DFT results

Pb3Ga5 (C222, no. 21) by r²SCAN → density 8.391 g/cm³, mean distance to the nearest neighbour 2.799 Å, lattice constant a 3.322 Å, lattice constant b 6.190 Å, lattice constant c 18.67 Å, mean distance from the Ga site to its first shell of neighbours 2.611 Å